DFT results

Crystal  Space group  Case  Method  Remark  Result
Hf<sub>2</sub>Ru<sub>3</sub>N<sub>5</sub>  I4/mmm  -  SCAN  -  net spin moment 0.18 μB per atom
TaPtNi<sub>2</sub>  P4/mmm  -  r2SCAN  -  Debye temperature from elastic constants 281.0 K
TiCoNi2  P4/mmm  +2% biaxial strain in the (001) plane, other dimensions held  EAM (force field)  -  E<sub>strain</sub> 8.433 meV/atom; avg. in-plane stress (+ = tension) 5.098 GPa
Zr<sub>4</sub>Ni<sub>4</sub>Si<sub>3</sub>Ge  Pm  -  TM  -  DOS within ~0.4 eV of E<sub>F</sub> 0.479 states/eV per atom
tetradymite-type Bi<sub>2</sub>Se<sub>2</sub>Te  -  +3% biaxial strain in the (11-20) plane  rev-vdW-DF2  -  E<sub>strain</sub> 10.06 meV/atom; avg. in-plane stress (+ = tension) 1.606 GPa
WV<sub>3</sub>O<sub>8</sub>  P2/m  -  PET-OMat-S (machine-learned potential)  doubtful: it relaxed to a cell whose proportions differ from the given one's by over 8%  lowest optical-branch frequency at the BZ center (negative for an imaginary mode) -610.2 cm⁻¹
MgIr<sub>2</sub>Sn<sub>2</sub>  P-3m1  -  r2SCAN+SOC  -  computed band gap 0.00 eV
SrZn5  F-43m  -  LDA  -  DOS within ~0.2 eV of E<sub>F</sub> 0.378 states/eV per atom